| Crystal | Space group | Case | Functional | Surface energy [J/m²] |
|---|---|---|---|---|
| Pd3Ni | P6_3/mmc | (0001) surface, 6.6 Å film | PET-OMat-S (machine-learned potential) | 1.33 |
| Y3Pt2Ga4 | C2/m | (001) surface, 15.4 Å film | DFT (PBEsol) | 1.28 |
| La5Ag4Cu | P4/mmm | (101) surface, 10.8 Å film | MACE-MPA-0 (machine-learned potential) | 0.83 |
| Sc2GaSn3 | I41/amd | (001) surface, 15.1 Å film | DFT (r2SCAN) | 0.89 |